Simulation summary

LDA predicts that the (101) facet of Ga<sub>6</sub>La (P4/nbm) (film thickness 11.8 Å) has a density of states within about 0.2 eV of the Fermi level of 0.353 states/eV per atom. r2SCAN+D3(BJ)-ATM+SOC predicts that the (100) facet of AlCu<sub>2</sub>Zr<sub>5</sub> (I4/mmm) (film thickness 10.7 Å) has a work function of 3.7 eV. optB88-vdW predicts that MoNbS<sub>2</sub>Se<sub>2</sub> (Imm2) (remark: doubtful: it includes the strain energy of another functional's geometry) has an energy of formation of -0.9 eV/atom. PBEsol predicts that Br<sub>Te</sub> (4-fold site) in Te<sub>3</sub>TiZr (P-1) (1 out of 18) has a density of states within about 0.4 eV of the Fermi level of 0.704 states/eV per atom. optB88-vdW predicts that Cd substituting for Zn in BaZnPb (P63/mmc) (1 in 8) (remark: doubtful: it includes the strain energy of another functional's geometry) has a substitution energy of -0.1 eV. PBEsol predicts that NbVMoSi2 (Cmmm) has an energy of formation of -0.5 eV/atom. r2SCAN predicts that the (110) facet of AgAuSn (F-43m) (film thickness 11.3 Å) has a mean distance to the nearest neighbour of 2.756 Å, a distance between the film's outermost nuclei of 9.537 Å and a shortest distance between two atoms of 2.717 Å. PBEsol+D3 gives neutral V<sub>Sn</sub> (site 1 of 3) in MgO<sub>6</sub>Sn<sub>3</sub>Zn<sub>2</sub> (Cm) (cell size N<sub>atoms</sub> = 24) a calculated widest gap near the Fermi level of 1.350 eV and a calculated gap between filled and empty levels of 0.483 eV.